Computed values

crystal, symmetry, theory, surface energy [J/m²], work function [eV]
rhombohedral Y2MoRu3, No. 166, "r²SCAN+rVV10, for its lowest face", 2.13, 2.87